DFT results

1. Co in Fm-3m, (001) surface, 5.2 Å film: DFT-PBEsol net spin moment 1.75 Bohr magnetons per atom
2. Fe5Co in Cmmm, (010) surface, 17.9 Å film: DFT-PBEsol net spin moment 2.32 Bohr magnetons per atom
3. NiFe2Mn in P4/mmm: DFT-PBE (remark: doubtful) net spin moment 0.67 Bohr magnetons per atom
4. chromium(III) oxychloride in Pmmn: rev-vdW-DF2 net spin moment 1.00 Bohr magnetons per atom